First-principles data

PBEsol run on copper finished: room-temperature resistivity = 1.6 μΩ-cm [observed: resistivity 1.673 μΩ cm (DC)]
PBEsol run on Ge2Ni3Ru3Si [P-62m] (remark: doubtful) finished: room-temperature resistivity = 80.0 μΩ-cm